Calculated properties

hydroxylated α-cristobalite SiO2(101) (single silanols, 4.9 OH/nm²), band of the O-H stretch of weakly hydrogen-bonded OH bonded to Si (the lower in wavenumber of 2 such; 4 modes per cell) at the reacting site before the step O-H* + MoOCl4 → O-MoOCl3* + HCl, computational cell 1.6 nm² in area
functional: r2SCAN+rVV10
remark: such values missed their lab check in r2SCAN+rVV10; rough for a hydrogen-bonded group
anharmonic wavenumber (Morse estimate): 3498 cm-1